Calculated properties

PBEsol predicts that cubic Zn4SO3 [P-43m] (remark: doubtful: it includes the strain energy of another functional's geometry) has an energy of mixing from ZnO and ZnS in the F-43m structure of 76.56 meV/atom.